[r²SCAN-D4//ωB97X-D3(BJ)] dissociative ionization of gaseous W(C6H6)(CO)3 to W(CO)3⁺ + C6H6 + 2e⁻ by electron impact (remark: not checked against measurements): thermochemical threshold at 0 K = 11.43 eV
[ωB97M(2)//PBE0-D3(BJ)] gas-phase reaction InCl3(AsH3) → InCl3 + AsH3 (remark: this method missed its lab check): bond dissociation enthalpy, ΔH_298 = 58.1 kJ/mol